Calculated properties

We ran OFR2 on Zr substituting for Ta in Ta2WMoP4 (space group P-6m2) (1 in 8) and found that its density of states within about 0.4 eV of the Fermi level is 0.409 states/eV per atom. When a Sn_{Ge} center (next to 2 Ge, 2 Ni and 4 Pd) in NiPd₃Ge₄ (space group Pm) (1/16 substitution) is calculated with PBEsol, the density of states within about 0.4 eV of the Fermi level is 0.297 states/eV per atom.